PBEsol ΔSCF on r²SCAN+rVV10 geometries gives a surface Co atom (bonded to 9 Co, and to Hf of the adsorbate; 0.2 Å below the adsorbate-free surface's top heavy atom) beside intact adsorbed HfI4 on bare Co(0001) (coverage 1.19 per nm²) (remark: its lab check passed, but had no case like this; its calibration, in a metal, may not carry over; about the mean of a spin-split line) a binding energy of the Co 2p3/2 photoemission line (zero at the Fermi level, calibrated using one measured line) of 778.41 eV.